Calculated properties

We ran optB88-vdW//rev-vdW-DF2 on the elementary step CCHCO* + * → CHC* + CO* on Ru(10-15) (remark: not checked against measurements) and found that its surface reaction energy ΔE, each adsorbate in its own cell is -1.02 eV.
When atomic Co adlayer on Al/Co-terminated CoAl(110) (periodic surface cell of 0.91 square nanometres) is calculated with rev-vdW-DF2 (remark: the program warned about an electronic state), the Φ(θ = 1.1 nm⁻²) is 4.61 eV and the mean Bader partial charge summed over each adsorbate, at 1.1 adsorbates per square nanometer is -0.37 e.
We ran ωB97X-D3(BJ) on gaseous AsClBr⁺ (singlet, cation of: bromochloroarsenic) and found that its ZPVE is 0.065 eV.
When an O atom (bonded to 2 Ga and 1 Zn; 3.00 Å from the defect) at an O vacancy holding two H (charge +2; as one H on metal and a hydroxyl; the missing O was bonded to 1 In, 1 Ga and 1 Zn; nearest metals Ga at 1.8 Å, In at 2.1 Å, Zn at 2.6 Å, Ga at 3.1 Å and Zn at 3.8 Å) in InGaZnO4 (amorphous, low density, 4.75 g/cm³) is calculated with r2SCAN meta-GGA (remark: such values missed their lab check; a learned potential made the glass), the C_Q (e²qQ/h) of ¹⁷O is 5.47 MHz and the electric field gradient asymmetry parameter is 0.42.
When the gas-phase dissociation YCl3(AsH3)⁻ → YCl2(AsH3) + Cl⁻ is calculated with ωB97M-V//ωB97X-D3(BJ) (remark: not checked against measurements), the dissociation energy at 0 K is 3.11 eV.
We ran PBEsol on HSE06 geometries on the Ge-O pair (Ge_Si–O_i) in α-quartz SiO2 (charge +2, spin 1, about C1 symmetry, nucleus: O with 1 Si at 1.64 Å and 1 Ge at 1.72 Å, 2.61 Å from the atom with the most spin) and found that its isotropic part of the ¹⁷O hyperfine tensor is -3.51 MHz, its ¹⁷O axial hyperfine parameter b with A∥ = a + 2b is -2.75 MHz, its ¹⁷O quadrupolar coupling constant C_Q is -6.18 MHz and its N↑ − N↓ in the atom's Voronoi cell is 0.031 electrons.
When the C54 TiSi2(001)/TiSi2(001) interface with 6.8 Cl atoms/nm² (bottom-to-top sequence, in-plane close-packed directions aligned, indexed with a < b < c) is calculated with PBEsol + Landauer transport (remark: the same calculation in r2SCAN missed its lab check on sharp joins of pure metals; an idealized interface; a lower structure may exist), the area-specific resistance is 11.3 fΩ m², the mean reflection coefficient for electrons is 85.8 % and the area-normalized Landauer conductance is 0.07619 ×10¹⁵ S/m².
When the N self-interstitial (N_i) in β-Si3N4 (charge 0, spin 1/2, about Cs symmetry, nucleus: N with 3 Si at 1.71 to 1.74 Å, 3.7 Å from the atom with the most spin, mean of 2 alike) is calculated with HSE06 hybrid DFT, the ¹⁴N HFC principal value A_ii (lowest in magnitude) is 3.93 MHz, the ¹⁴N principal hyperfine coupling constant (middle by magnitude) is 3.99 MHz, the largest-magnitude principal value of the ¹⁴N hyperfine tensor is 7.71 MHz and the core contribution to A_iso(¹⁴N) is -1.03 MHz.
When adsorbed CNH2 on Mo(110) is calculated with optB88-vdW//rev-vdW-DF2 (remark: the same calculation in rev-vdW-DF2 missed its lab check), the reaction energy to form it from the gases CH4, NH3 and H2 is 0.45 eV.
We ran HISS on O at an interstitial site in a-In2O3 (where at net charge 0 the defect is a peroxide dumbbell, its two O ends bound to In at 2.17/2.46/2.46 Å and 2.12/2.22 Å respectively) (remark: a learned potential made the glass; not checked against measurements, and a related check on crystals missed; one site in one model; includes a lasting rearrangement of the glass) and found that its (0/-2) charge transition level below the CBM is 0.68 eV and its (0/-2) charge transition level above the VBM is 2.24 eV.
When the reaction in which H2SO4 cleaves the B–O bond of the borosilicate glass model fragment B(OH)2-OSi(OH)3 in an aqueous medium (with 3 extra water molecules treated explicitly, 1 mol L⁻¹ preassembled etchant, via an associative pathway) is calculated with PBE0-D3(BJ)/SMD//B3LYP-D4 (remark: this method missed its lab check), the relative Gibbs energy of the post-reaction complex (25 °C, separated reactants as zero) is 33.4 kJ mol⁻¹.
When an O atom (bonded to 1 In, 1 Ga and 2 Zn; 3.06 Å from the defect) at an O vacancy (charge +2; the missing O was bonded to 1 In, 2 Ga and 1 Zn; nearest metals Ga at 2.1 Å, Ga at 2.2 Å, In at 2.7 Å, Ga at 3.0 Å and Zn at 3.1 Å) in a-In–Ga–Zn–O with cation ratio In:Ga:Zn = 2:1:1 is calculated with HSE06 on r2SCAN geometries (remark: such values missed their lab check; a learned potential made the glass; includes a lasting rearrangement of the glass), the C_Q (e²qQ/h) of ¹⁷O is -3.36 MHz.
We ran r2SCAN+rVV10 on wurtzite AlN, 180° domain wall, (31-40) wall plane (kinked IDB*, kink spacing 3½ cells, migrating by kink motion, +2% biaxial strain perpendicular to the polar axis) and found that its ⟨d(Al)⟩ in the domain interior is 1.908 angstrom, its mean Al bond length at the domain wall is 1.904 angstrom and its average bond distance around Al in the transition state of domain-wall migration is 1.909 angstrom.
We ran r2SCAN + a wind-force scattering model on the jump of one host Sc atom into a neighboring Sc vacancy in Al3Sc in Pm-3m (4.09 Å jump with fractional vector 1, 0, 0) (remark: this method missed its lab check; may depend on the cell's size; another atom leaves its site on the way; its sign is often wrong in transition metals) and found that its wind effective charge–resistivity product K for current along the hop direction (negative if the atom is pushed with the electrons) is -281 μΩ·cm.
When O_i in a-In-Ga-Zn-O (In:Ga:Zn = 2:3:1) (at a site where it rests at charge 0 as a peroxide ion, with O bonded to Ga at 2.11 Å, In at 2.20 Å, In at 2.54 Å, and O bonded to Ga at 2.16 Å, In at 2.17 Å, In at 2.48 Å, Fermi level at the conduction band minimum, against ½O2) is calculated with r2SCAN meta-GGA (remark: a learned potential made the glass; not checked against measurements, and a related check on crystals missed; a single hole may be bound too weakly; one site in one model; includes a lasting rearrangement of the glass; a lower form of another sort isn't counted), the formation energy of the defect in the -1 charge state is 0.02 eV.
We ran ωB97X-D3(BJ) on the gas-phase ligand exchange Rh(acac)3 + BH3 → RhH(acac)2 + BH2OC(CH3)(CHC(CH3)(O)) (acac: acetylacetonate) and found that its Rh-H distance (new bond, first product) is 1.49 angstrom, its Rh–H Mayer bond order in the first product (new bond) is 0.98, its first product's Hirshfeld charge on rhodium is 0.45 e, its r_B–O (new bond in product 2) is 1.53 angstrom, its MBO(B–O) for the new bond in the second product is 1.58 and its Hirshfeld (stockholder) charge on the second product's B atom is 0.06 e.